First-principles data

We ran MACE-MPA-0 (machine-learned potential) on SrBi2HfSO5 (space group P1, #1) (remark: doubtful: the cell and its end members may not have kept one structure) and found that its energy of mixing ΔE_mix (reference states: SrBi2HfO6 and SrBi2HfS6, both in space group R3) is -21.12 meV per atom.